HISS gives an N dangling bond (backed by three Ga) with S in place of the N near the interface of Al2O3 on Al0.25Ga0.75N(0001) (1.2 Å into the Al0.25Ga0.75N from interface 2, the N face, (000-1), of Al0.25Ga0.75N against Al2O3) (remark: one site in one model; shallow levels aren't counted) a stable charge across the gap of Al0.25Ga0.75N of 0.00 e.